Calculated properties

Formula	Functional	Activation energy from the adsorbed reactant [eV]
surface reaction CHNH₂* → CNH₂* + H* on the Si-terminated PtSi(011) surface (axes b < a < c)	RPBE//rev-vdW-DF2	1.73
the reaction Ta(CH3)2Cl* → Ta(CH3)2* + Cl* on N-terminated ε-TaN(10-11)	RPBE//rev-vdW-DF2	0.22